Q: What does HSE06 hybrid DFT give for the (110) face of Ti-Fe-Cu-Al compound TiFeCuAl [F-43m] (4.1 Å thick film)?
A: The density of states within about 0.2 eV of the Fermi level is 0.555 states/eV per atom.

Task: estimate the r2SCAN meta-GGA result for the Ag-In-Bi compound AgInBi [F-43m] (remark: doubtful).
Answer: density of states within about 0.2 eV of the Fermi level 0.574 states/eV per atom and mean Fermi velocity 8.423 10⁵ m/s

Q: What does DFT (PBEsol) give for the (100) face of LaCo2AsN [Cmcm] (3.7 Å thick film)?
A: The density of states within about 0.2 eV of the Fermi level is 0.831 states/eV per atom, the spin polarisation near the Fermi level is 4.49 % and the largest spin moment on one atom is 0.292 μB.

Q: What does r2SCAN+rVV10 give for the lanthanum nickel silicide LaNi2Si2 [P4/nmm]?
A: The density of states within about 0.2 eV of the Fermi level is 0.602 states/eV per atom.